DFT results

transition-state theory on ωB97M-V//r²SCAN+rVV10 predicts that the reaction Ru(chd)(CO)3 → Ru(chd)(CO)2* + CO (Ru(chd)(CO)3 = tricarbonyl(1,3-cyclohexadiene)ruthenium) at a full inhibitor layer of butanal (bound by butanal → C4H8O*; 0.9 per nm²) on amorphous Si3N4 with 4.3 NH2 and 4.3 NH per nm² (1.16 nm² cell, gas at 10 Pa) (remark: not checked against measurements; an unconfirmed saddle; its edge-sharing tetrahedra may be unusually reactive; one patch of a glass that a learned potential made; the slab has a lower form; with estimated vibrations) has an activation energy for reaction out of the adsorbed state from the Arrhenius equation at 250 °C of 1.62 eV, a log10 of the first-order rate constant for reaction of the adsorbed species, in s⁻¹, at 250 °C of -2.5, a log10(k_rev/s⁻¹) at 250 °C of 2.9 and a log10 of the reaction probability per impingement at T = 250 °C of -13.1.
hybrid DFT (HSE06) gives W2CoB2 (Immm) (r2SCAN structure, axes a < b < c) a mean Fermi velocity vF of 5.24 ×10⁵ m/s.
rev-vdW-DF2 predicts that the reaction Si2* → 2 Si* on Si-terminated MnP-type RhSi(011) (axes b < a < c) (remark: not checked against measurements) has an energy change of the surface reaction, each species adsorbed on its own of -0.46 eV.
HSE06-D3(BJ)//r²SCAN+rVV10 gives the reaction Ru(PhEt)(Et-chd) → Ru(PhEt)* + Et-chd (Ru(PhEt)(Et-chd) = (1-ethyl-1,4-cyclohexadiene)(ethylbenzene)ruthenium) on hydroxylated monoclinic ZrO₂(-111) with 4.5 bridging OH nm⁻² (1.33 nm² cell) (remark: r2SCAN+rVV10 missed its lab check on barriers; a lower path may exist; a structure isn't fully relaxed) an activation energy Ea referenced to the adsorbed state of 2.00 eV and a transition-state energy relative to the separated reactants of 0.65 eV.
ωB97X-D3(BJ) predicts that the exchange reaction WOCl₄(g) + Si₂H₆(g) → WH(O)Cl₃(g) + SiH₃SiH₂Cl(g) has an entropy of activation at 298 K and 1 bar (singlet pathway, from separated reactants) of -162.4 J/(mol K) and a zero-point energy of the singlet transition state relative to the separated reactants of 6.6 kJ/mol.
r²SCAN on r²SCAN+rVV10 geometries gives the reaction Si-N + NH3 → Si-NH2 + H-N of one molecule with one Si-N bond in a-SiOCN (11 at.% H, Si₄₀O₄₀N₁₈C₁₀H₁₄ supercell) (lowest found in a search over such bonds) (remark: the same calculation in r2SCAN+rVV10 missed its lab check on reaction energies; the glass is a bond-switching model) a reaction energy ΔE referenced to the isolated molecule and the bare glass, negative if favorable of -0.83 eV.
harmonic transition-state theory on rev-vdW-DF2 gives CH₂CC* → CH₂* + C2* on the Si-terminated (10-11) surface of hexagonal MoSi₂ (remark: this method missed its lab check on barriers; the surface itself rearranges; the barrier may be too low, as DFT didn't follow the whole path) a log10 kf(200 °C) in s⁻¹ of 3.3, a log10 kf(300 °C) in s⁻¹ of 4.9, a log10 kf(400 °C) in s⁻¹ of 6.1 and a log10 of the reverse reaction rate per site in s⁻¹ at unit coverages and 300 °C of 6.1.
r²SCAN + T-matrix and Boltzmann transport predicts that Zn substituting for C in 3C-silicon carbide (charge +1, 3 unpaired electrons, no free-carrier scattering, 1e20 defects/cm³) (remark: this method missed its lab check on dopants that give free carriers; the defect's scattering is probably a little low; leaves out scattering by the defect's spin or reorientation; may not be converged in the phonon mesh) has a lattice thermal conductivity κL at room temperature including only the force-constant perturbation of the defect of 273 W/m-K.
DFT (r2SCAN) gives an O atom (bonded to 2 In, 1 Ga and 1 Zn; 2.32 Å from the defect) at interstitial H (charge -1; as a hydroxyl; nearest metals Ga at 2.3 Å, Zn at 2.4 Å, Zn at 2.5 Å, Zn at 2.5 Å and In at 3.1 Å) in amorphous In-Ga-Zn-O (In:Ga:Zn = 1:1:2) (remark: such values missed their lab check; a learned potential made the glass; it may ionize in a larger cell; metals trap two of the electrons, and in HSE06 such forms are almost never as stable as charge +1) a C_Q (e²qQ/h) of ¹⁷O of -3.57 MHz and an asymmetry parameter of the nuclear quadrupole interaction of 0.36.
harmonic transition-state theory on optB88-vdW//rev-vdW-DF2 gives the bond scission of adsorbed CH₃OH that gives CH₂OH* and H* on platinum (111) (remark: the same calculation in rev-vdW-DF2 missed its lab check on barriers) a log10 kf(200 °C) in s⁻¹ of 6.4, a log10 kf(300 °C) in s⁻¹ of 7.5, a log10 kf(400 °C) in s⁻¹ of 8.3, a log10 of the reverse reaction rate per site in s⁻¹ at unit coverages and 300 °C of 5.2 and a log10 of the fraction of gas-phase collisions with the surface that lead to reaction at 300 °C of -3.6.
LAK on r²SCAN geometries gives a Zn atom (bonded to 4 O; to 5 O without the defect; 2.58 Å from the defect) at an O vacancy (charge 0; the missing O was bonded to 1 Ga and 3 Zn; nearest metals Zn at 1.5 Å, Ga at 1.6 Å, Zn at 2.2 Å, Zn at 2.6 Å and Zn at 2.8 Å) in amorphous In-Ga-Zn-O (In:Ga:Zn = 1:1:4) (remark: such values missed their lab check; a learned potential made the glass; includes a lasting rearrangement of the glass) a ⁶⁷Zn quadrupole coupling constant (C_Q) of 31.2 MHz.
BEEF-vdW on rescaled rev-vdW-DF2 geometries gives O_Al in γ-TiAl(110) (Al termination, depth 5.5 Å) (indices of the four-atom cell, O relaxes off the site) (remark: the same calculation in rev-vdW-DF2 missed its lab check on pure metals) an O_Al defect formation energy with chemical potentials from gas-phase H₂O minus H₂ for O and the elemental solid for Al of 0.68 eV.
DD-PBE0 on HSE06 geometries gives a Ge interstitial in diamond-cubic germanium (at the measured lattice, charge +1, spin 1/2, about Cs symmetry, nucleus: Ge with 4 Ge at 2.44 to 2.45 Å, 5.68 Å from the atom with the most spin, mean of 2 alike) (remark: this charge is never the stable one; the isotropic part lacks core polarization) an isotropic ⁷³Ge hyperfine constant of -11.4 MHz and a ⁷³Ge anisotropic hf coupling A_aniso (A∥ = A_iso + 2A_aniso) of -1.23 MHz.
RPBE ΔSCF on r²SCAN+rVV10 geometries predicts that a surface W atom (bonded to H and 10 W; level with the adsorbate-free surface's top heavy atom; one of 2 alike) beside the adsorbed product of the step SiH4 → SiH3* + H* on clean (110) surface of tungsten (coverage 0.88 per nm²) (remark: its lab check passed, but had no case like this; the product may have lower forms) has a W 4f7/2 core-level binding energy relative to EF (calibrated against one experimental peak) of 31.22 eV and a W 4f7/2 core-level shift with respect to the substrate line of -0.17 eV.
vdW-DF2 gives H₂Se on clean Co(0001) (coverage 1.19 per nm², reacted: split into Se (on Co) and 2 × H (on Co), 2 Se-H bonds opened) (remark: the same calculation in r2SCAN+rVV10 missed its lab check; other products may be lower) an E_ads for reactive adsorption from the gas phase (negative if exothermic) of -2.35 eV.
rev-vdW-DF2 predicts that the Ni(PF₃)₃ adsorbate on the Al/Ni-terminated NiAl(110) facet (remark: this method missed its lab check) has a formation energy ΔEf with respect to solid nickel and gaseous HF, PH₃ and H₂ of -6.72 eV.
r²SCAN-D4/SMD//B3LYP-D4 gives hydrolytic cleavage of the silicon–oxygen bond of the SiO₂ model compound Si(OH)₃-OSiH₃ by H2O in an aqueous medium (4 further explicit waters, in pure water, associative path) (remark: this method missed its lab check; in ωB97M-V/SMD it lies below a neighboring minimum, so is no barrier from that side) a Gibbs free energy of the second transition state (H transfer) relative to the separated reactants at 25 °C of 68.1 kJ/mol and a G(TS3, Si-O breaking) − ΣG(isolated reactants) at 25 °C of 67.5 kJ/mol.
ωB97X-D3(BJ) predicts that the transition state of the gas-phase ligand exchange TiCpCl3 + Al(CH3)3 → Ti(CH3)CpCl2 + Al(CH3)2Cl (singlet path, step 1 of 2) has a magnitude of ν_imag of 112 cm-1 and a total Hirshfeld charge of the reactant 1 fragment of 0.20 e.
hybrid DFT (HSE06) gives Ta at an interstitial site in m-hafnium oxide (charge -2, spin 1/2, about C1 symmetry, nucleus: O with 4 Hf at 2.15 to 2.27 Å and 1 Ta at 2.22 Å, 2.22 Å from the atom with the most spin) (remark: this charge is never the stable one; the sign means little, as η is near 1) a ¹⁷O quadrupolar coupling constant CQ of 1.78 MHz and a nuclear quadrupole coupling asymmetry η of 0.95.
r²SCAN with a full core hole predicts that an O atom (neighbours Ga at 1.89 Å (which has 5 O), Zn at 2.08 Å (5 O), In at 2.10 Å (6 O), In at 2.26 Å (6 O)) in amorphous In-Ga-Zn-O (In:Ga:Zn = 4:2:3) (defect-free, quenched sample 4, 1 eV broadening, energy scale calibrated to ZnO's measured peak) (remark: such values missed their lab check; a learned potential made the glass) has an E_onset (O K-edge, σ = 0.25 Mb) of 532.00 eV, a centre of gravity of the oxygen K-edge X-ray absorption spectrum over 528–548 eV of 538.98 eV, an energy of the 1st of 4 peaks in the oxygen K-edge X-ray absorption spectrum of 534.0 eV, a photon energy of O K-edge absorption peak 2 of 4 of 537.8 eV, an O K-edge absorption peak energy (3rd of 4 peaks) of 539.7 eV and an energy position of peak 4 of 4 in the O K-edge X-ray absorption near-edge structure of 546.8 eV.
r²SCAN ΔSCF on r²SCAN+rVV10 geometries gives a Cl atom (bonded to Al, and to Rh of the surface) of intact adsorbed AlMe2Cl on clean (111) surface of rhodium (coverage 1.01 per nm²) (remark: not checked against measurements; partly dissociated, with a bond stretched by over 18%; at best metastable, as a reacted form is lower) a core-level Cl 2p3/2 binding-energy shift (relative to Cl bonded to Al in gaseous AlMe2Cl, after adding the adsorbate-free surface's work function) of -1.70 eV, an initial-state part of the Cl 2p3/2 shift (relative to Cl bonded to Al in gaseous AlMe2Cl, after adding the adsorbate-free surface's work function) of 1.32 eV and a final-state (screening) part of the Cl 2p3/2 shift (relative to Cl bonded to Al in gaseous AlMe2Cl, after adding the adsorbate-free surface's work function) of -3.02 eV.
RPBE on rescaled r²SCAN geometries predicts that a freestanding 0.72-nm-thick (100)-oriented thin film of cubic Cu (copper) (Fm-3m, No. 225) (4 atomic layers, with 7.8 O atoms/nm² adsorbed in an ordered layer on the top face, 300 K, current along [011]) (remark: not checked against measurements) has a ballistic Landauer conductance per width of 7.42 G₀/nm, a Sharvin conductance per unit area of 0.783 ×10¹⁵ S/m², a ballistic conductance per unit area normalised by its bulk value of 0.700, a bulk-normalized conductivity (CRTA, same τ as bulk) of 0.545 and a G_bal/G_bal,clean along the same crystal direction of 0.694.
optB88-vdW//r²SCAN+rVV10 predicts that the reaction Mo(MeCp)(CO)2(NO) → Mo(MeCp)(CO)(NO)* + CO (Mo(MeCp)(CO)2(NO) = dicarbonyl(methylcyclopentadienyl)(nitrosyl)molybdenum) on methylated amorphous SiO2 (a model of SiOCH), with 2.8 Si-CH3 and 1.4 OH per nm² (1.45 nm² cell) (remark: not checked against measurements; one patch of a glass that a learned potential made; the slab may have a lower form) has a ΔE_rxn (separated reactants → separated products) of 1.05 eV.
ωB97M-V/SMD//B3LYP-D4 predicts that the first transition state in the aqueous cleavage of the Si-F bond of Si(OSiH3)3-F (a cluster model of fluorinated SiO2) by water (helped by NH4⁺) (3 further explicit waters, etchant at 1 mol/L, associative path; at this point: Si-O forms) has a Wiberg bond index of the Si–F bond to the leaving group of 0.56, a central Si atomic charge (IAO) of 1.95 e, a leaving F atom charge (IAO) of -0.61 e and a Wiberg bond index of the forming Si–O bond of 0.21.
DFT (r2SCAN) predicts that an In atom (bonded to 6 O; 3.23 Å from the defect) at interstitial H (charge -1; as H on metal; nearest metals In at 1.8 Å, In at 2.1 Å, Zn at 2.3 Å, In at 3.2 Å and In at 3.3 Å) in amorphous In-Ga-Zn oxide (In:Ga:Zn = 5:1:3) (remark: such values missed their lab check, which had only other elements; a learned potential made the glass; usually not the lowest form at this charge; includes a lasting rearrangement of the glass) has a C_Q(¹¹⁵In) of 108 MHz and an asymmetry parameter of the nuclear quadrupole interaction of 0.71.
ωB97M-V/SMD//B3LYP-D4 gives the aqueous reaction H2O + H16Si10 (SMILES [SiH2]1[SiH]2[SiH2][SiH]3[SiH2][SiH]1[SiH2][SiH]([SiH2]2)[SiH2]3) → H18OSi10 (SMILES O[SiH]1[SiH2][SiH]2[SiH2][SiH]([SiH3])[SiH2][SiH]([SiH2]1)[SiH2]2) (undissociated molecules at 1 mol/L in pure water, no explicit solvent) (remark: checked against only a few measurements) a reaction free energy at 25 °C of -21.1 kJ/mol and a reaction electronic energy of -39.2 kJ/mol.
PBEsol on r²SCAN geometries gives an added Au atom in a-Si:H (H content 10 at.%) (charge -1, Fermi level at mid-gap, mean over cells' lowest sites) (remark: not checked against measurements; a learned potential made the glass) an E_sol vs. bulk Au of -0.51 eV and an E_sol (ref. free Au atom) of -4.25 eV.
r²SCAN+rVV10//rev-vdW-DF2 gives solid Sn(C9H18NO)(hmds) (C9H18NO has SMILES CC(C)(C)N=C([O-])C(C)(C)C) (molecular crystal, space group P21/c, 4 formula units per primitive cell) (remark: the same calculation in rev-vdW-DF2 missed its lab check on differences between like compounds) an energy of sublimation in the static-lattice approximation of 122.4 kJ/mol and a molar enthalpy of sublimation at T = 298 K, taken as the electronic sublimation energy minus 2RT of 117.5 kJ/mol.
a collision-limit estimate on PBE0-D3(BJ) predicts that the gas-phase reaction MnCp(CO)2(NMe3) → MnCp(CO)2 + NMe3 (remark: not checked against measurements; a ground state's spin is unsure; at the collision or kT/h limit) has a maximum possible log10 k∞ at 400 °C, k∞ in s⁻¹ of 13.1.
ωB97M-V//ωB97X-D3(BJ) predicts that the gas-phase dissociation Rh(acac)(C2H4)⁺ → Rh(C2H4)⁺ + acac (acac: acetylacetonato) (remark: not checked against measurements) has a dissociation energy (T = 0 K) of 3.38 eV.
RPBE//rev-vdW-DF2 gives the reaction Al(CH3)3* → Al(CH3)2* + CH3* on Al-terminated RuAl(100) precovered with 6.5 CH3 per nm² (1.07 nm² cell) (remark: the layer rearranges into a higher form than its reference, and a lower one may exist; only an estimate, as no saddle converged) a transition-state energy relative to the gas-phase reactant of 2.64 eV.
scalar-relativistic r²SCAN gives an isolated system of one neutral silicon atom and one neutral bromine atom (lowest electronic state found, relative to the separate atoms) (remark: not checked against measurements) an interaction potential at an internuclear distance of 1.1 Å of 61.87 eV, an interaction potential at an internuclear distance of 1.2 Å of 40.61 eV, an interaction potential at an internuclear distance of 1.3 Å of 25.61 eV, an interaction potential at an internuclear distance of 1.4 Å of 15.22 eV, an interaction potential at an internuclear distance of 1.5 Å of 8.172 eV and an interaction potential at an internuclear distance of 1.6 Å of 3.471 eV.